(SH + H)/Ge(100)-(2×1) with one pair on every dimer and all pairs oriented alike along the row, band of the antisymmetric C-H stretch of CH3 bonded to N (the lower in wavenumber of 2 such; 9 modes per cell) at the reacting site after the step S-H* + Hf(NMe2)4 → S-Hf(NMe2)3* + HNMe2, cell area 1.3 nm² by rev-vdW-DF2 (remark: the product may have lower forms) -> average length of the stretching bonds 1.109 Å
hydroxylated α-Al2O3(0001), with 15.3 bridging OH per nm², band of the C-C stretch of CH bonded to two C (mixed with the Si-C stretch of C bonded to two C and Si; bend of CH bonded to two C; the 3rd highest in wavenumber of 3 such; one mode per cell) at the reacting site after the step O-H* + SiPh(OMe)3 → O-SiPh(OMe)2* + MeOH, 1.4 nm² cell by rev-vdW-DF2 (remark: the product may have lower forms) -> average length of the stretching bonds 1.405 Å
OH-terminated α-cristobalite SiO2(101) with 4.9 single Si-OH groups per nm², band of the Si-O stretch of OH bonded to Si (mixed with the motion of the slab's own bonds; the lower in wavenumber of 2 such; 2 modes per cell) at the reacting site after the step O-H* + SiMe3(NEt2) → O-SiMe2(NEt2)* + CH4, cell area 1.6 nm² by rev-vdW-DF2 (remark: the product may have lower forms) -> average length of the stretching bonds 1.643 Å
bare Mo(110), band of the antisymmetric C-H stretch of CH3 bonded to C (one mode per cell) at the reacting site before the step Et* + H* → C2H6 (earlier: C2H6 dissociates at a bond to H), 1.1 nm² cell by r²SCAN+rVV10 -> average length of the stretching bonds 1.092 Å, axial component of the bond's Cartesian interatomic force constant 30.4 eV/Å²
β-Si3N4(0001) with 6.0 NH2 and 6.0 NH per nm², band of the Si-N stretch of NH2 bonded to Si (one mode per cell) at the reacting site after the step N-H* + SiMe3Cl → N-SiMe2Cl* + CH4, 1.5 nm² cell by r²SCAN+rVV10 (remark: the product may have lower forms) -> average length of the stretching bonds 1.723 Å, axial component of the bond's Cartesian interatomic force constant 20.5 eV/Å²
hydroxylated monoclinic ZrO2(-111), with 4.5 bridging OH per nm², band of the O-H stretch of OH bonded to Hf and two Zr (one mode per cell) at the reacting site after the step O-H* + O-HfCl3* → (O)2HfCl2* + HCl (earlier: HfCl4 binds at O-H and loses Cl as HCl), 1.3 nm² cell by PBEsol (remark: the product may have lower forms) -> average length of the stretching bonds 0.978 Å
amorphous InGaZnO4 with a surface OH density of 6.9 nm⁻², band of the Ga-F stretch of F bonded to Ga and W (mixed with the W-O stretch of OH bonded to Ga and W; one mode per cell) at the reacting site before the step O-WF5* + H2O → O-WF4(OH)* + HF (earlier: WF6 binds at O-H and loses F as HF), cell area 1.2 nm² by PBEsol (remark: one small patch, and a learned potential made the glass) -> average length of the stretching bonds 1.967 Å
adsorbate-free hexagonal La2O3(0001), band of the antisymmetric Si-C stretch of CH3 bonded to Si (mixed with the rock of CH3 bonded to Si; 2 modes per cell) at the reacting site after the step SiMe3(NMe2) → SiMe3* + NMe2*, cell area 1.2 nm² by rev-vdW-DF2 (remark: the product may have lower forms) -> average length of the stretching bonds 1.881 Å
(001) facet of monoclinic HfO2 hydroxylated to 7.6 bridging OH sites per nm², band of the antisymmetric Hf-O stretch of O bonded to three Hf (mixed with the skeletal bend at Hf bonded to six O; skeletal bend at Hf bonded to seven O; the higher in wavenumber of 2 such; one mode per cell) at the reacting site before the step O-H* + O-HfCl3* → (O)2HfCl2* + HCl (earlier: HfCl4 binds at O-H and loses Cl as HCl; one surface proton had also moved), cell area 1.1 nm² by PBEsol -> average length of the stretching bonds 2.097 Å
adsorbate-free Ru(0001), band of the symmetric C-H stretch of CH2 bonded to C and Zn (one mode per cell) at the reacting site after the step ZnEt2 → ZnEt* + Et*, cell area 1.0 nm² by r²SCAN+rVV10 (remark: the product may have lower forms) -> average length of the stretching bonds 1.096 Å, axial component of the bond's Cartesian interatomic force constant 29.4 eV/Å²
adsorbate-free Ir(111), band of the C-C stretch of CH bonded to two C and Ru (mixed with the C-C stretch of CH2 bonded to two C; bend of CH bonded to two C and Ru; the higher in wavenumber of 2 such; 2 modes per cell) at the reacting site after the step Ru(EtCp)2 → C14H17Ru* + H* (Ru(EtCp)2 dissociates at a C-H bond of an ethyl's CH3), cell area 1.0 nm² by rev-vdW-DF2 (remark: the product may have lower forms) -> average length of the stretching bonds 1.433 Å
AlN(10-10), with one OH on each top Al and one H on each top N, band of the symmetric C-H stretch of CH3 bonded to Si (3 modes per cell) at the reacting site after the step O-H* + SiMe3(NMe2) → O-SiMe3* + HNMe2, 0.9 nm² cell by PBEsol (remark: the product may have lower forms) -> average length of the stretching bonds 1.104 Å
2×1-reconstructed (100) face of silicon with one hydrogen atom chemisorbed on every dimer atom, band of the C-C stretch of CH bonded to two C (mixed with the bend of CH bonded to two C; the highest in wavenumber of 3 such; one mode per cell) at the reacting site after the step Si-H* + CoCp2 → Si-C5H5* + CoH(C5H5), cell area 1.2 nm² by PBEsol (remark: the product may have lower forms) -> average length of the stretching bonds 1.368 Å
GaN(10-10), clean surface, band of the Ga-N stretch of N bonded to three Ga and Hf (mixed with the symmetric Hf-N stretch of N bonded to three Ga and Hf; the higher in wavenumber of 2 such; one mode per cell) at the reacting site after the step HfCl4 → HfCl3* + Cl*, cell area 1.0 nm² by PBEsol (remark: the product may have lower forms) -> average length of the stretching bonds 1.981 Å
Si0.5Ge0.5(100), dimers OH-terminated on Si and H-terminated on Ge, alternating sides along the row, band of the Si-O stretch of OH bonded to Si (mixed with the bend of OH bonded to Si; motion of the slab's own bonds; the higher in wavenumber of 2 such; 3 modes per cell), cell area 1.2 nm² by rev-vdW-DF2 (remark: one random arrangement of the alloy) -> average length of the stretching bonds 1.677 Å